Computed values

Task: estimate the RPBE on rescaled rev-vdW-DF2 geometries result for I substituting for one Rh atom at a depth of 1.8 Å in Rh(100) (remark: the same calculation in rev-vdW-DF2 missed its lab check on pure metals; metastable, as the impurity lies over 1 eV lower away from the site).
Answer: E_f(I_Rh) vs. HI(g) − 0.5 H₂(g) and solid Rh 2.40 eV and impurity segregation energy, E(this site) − E(same site type 3.7 Å deep) -0.36 eV